Simulation summary

compound; system; method; calculated energy separation between the highest filled and lowest empty states [eV]; net μ_spin per cell [μ_B]; maximum site-projected spin moment [μ_B]
rutile-type NiF2; neutral missing fluorine atom, 24-atom simulation cell; PBE0; 2.250; 1; 1.752